MgY₂C₂(11-20) surface [P-6m2], 5.6 Å thick film by LDA → density of states within about 0.2 eV of the Fermi level 0.539 states/eV per atom
ordered Ta₀.₅Nb₀.₅WO₄(010) surface [Cmmm], 7.0 Å thick film by LDA → density of states within about 0.2 eV of the Fermi level 0.349 states/eV per atom
Heusler ScCu2In [Fm-3m], (110) surface, 8.9 Å film by PBEsol → density of states within about 0.2 eV of the Fermi level 0.577 states/eV per atom
ordered NiGe₀.₅Si₀.₅(100) surface [P2₁], 4.6 Å thick film by PBE → density of states within about 0.2 eV of the Fermi level 0.412 states/eV per atom
L11 NiCu(10-10) surface, 4.3 Å thick film by vdW-DF-C09 → density of states within about 0.2 eV of the Fermi level 1.369 states/eV per atom
AcH₂(111) surface [Fm-3m], 16.9 Å thick film by LDA+SOC → density of states within about 0.2 eV of the Fermi level 0.267 states/eV per atom
NiAl₆(11-20) surface [R-3m], 7.0 Å thick film by LDA → density of states within about 0.2 eV of the Fermi level 0.443 states/eV per atom
RuCuAl4 [P4/nmm], (100) surface, 4.1 Å film by PBE → density of states within about 0.2 eV of the Fermi level 0.603 states/eV per atom